Calculated properties

With r²SCAN, we obtain for a neutral O interstitial in BaNi4Au8 (space group I4/mmm) (26-atom cell) a density of states within about 0.4 eV of the Fermi level of 0.799 states/eV per atom.
With r²SCAN+D3(BJ), we obtain for a substitutional Bi impurity at the In site (BiIn) in In₃Te₄ (space group P-43m, No. 215) (1/12 substitution) a density of states within about 0.4 eV of the Fermi level of 0.331 states/eV per atom.
With rMS-RPBEl, we obtain for a neutral Cu vacancy defect (VCu) in ZrRhCuSi₂ (space group I-4m2, No. 119) (periodic cell with 25 atoms) a density of states within about 0.4 eV of the Fermi level of 0.479 states/eV per atom.
With PBEsol, we obtain for Nb substituting for Hf in HfZr2Ru3 (space group P4/mmm) (1 in 4) a density of states within about 0.4 eV of the Fermi level of 0.431 states/eV per atom.
Calculations on Pd₄Bi₃ (space group I4/mmm, No. 139) with PBEsol yield a density of states within about 0.4 eV of the Fermi level of 0.360 states/eV per atom.
With PBEsol, we obtain for a substitutional Br impurity at the Te site (BrTe) in La₆RhTe₂ (space group P-62m, No. 189) (25% Br substitution) a density of states within about 0.4 eV of the Fermi level of 0.969 states/eV per atom.
With r²SCAN, we obtain for Sc2Co3Si (space group P63/mmc) a density of states within about 0.4 eV of the Fermi level of 0.923 states/eV per atom.
Calculations on a substitutional Ga impurity at the Pt site (GaPt) in RhPtCuAl (space group F-43m, No. 216) (1/8 substitution) with r²SCAN yield a density of states within about 0.4 eV of the Fermi level of 0.280 states/eV per atom.